crystal & system & method & Al Bader charge (one atom, 1.4 Å from the defect center) [e] & Al Bader charge (one atom, 2.1 Å from the defect center) [e] & N Bader charge (one atom, 2.7 Å from the defect center) [e] & Al Bader charge averaged over 2 atoms located 2.7 Å from the center of the defect [e] & Al Bader charge averaged over 2 atoms located 3.0 Å from the center of the defect [e] & N Bader charge averaged over 2 atoms located 3.5 Å from the center of the defect [e] \\
\hline
Al1 N1 & C–vacancy complex ($\mathrm{C_{N}}$–$\mathrm{V_{N}}$), net charge +2 e & r2SCAN & 2.23 & 2.38 & -2.40 & 2.31 & 2.37 & -2.39 \\